Computed values

ordered Ge0.125Si0.875O2 (P3_121) by r2SCAN, static, by perturbation theory -> maximum co-polarised NLO coefficient d in the static limit 0.48 pm/V, static Kurtz–Perry effective NLO coefficient dKP 0.328 pm/V
InNb3O9 (P21) by r2SCAN, static, by perturbation theory -> maximum co-polarised NLO coefficient d in the static limit 5.13 pm/V, static Kurtz–Perry effective NLO coefficient dKP 3.019 pm/V
Ba3Sc4O9 (R-3m) by the static χ⁽²⁾, static, by perturbation theory -> maximum co-polarised NLO coefficient d in the static limit 0.00 pm/V, static Kurtz–Perry effective NLO coefficient dKP 0.00 pm/V
Sr3Y4O9 (R32) by r2SCAN, static, by perturbation theory -> maximum co-polarised NLO coefficient d in the static limit 1.18 pm/V, static Kurtz–Perry effective NLO coefficient dKP 0.814 pm/V
K4(C4H4O6)2·H2O (C2) by r2SCAN, static, by perturbation theory -> maximum co-polarised NLO coefficient d in the static limit 0.23 pm/V, static Kurtz–Perry effective NLO coefficient dKP 0.17 pm/V
NaZn(OH)3 (P42bc) by r2SCAN, static, by perturbation theory -> maximum co-polarised NLO coefficient d in the static limit 2.54 pm/V, static Kurtz–Perry effective NLO coefficient dKP 1.04 pm/V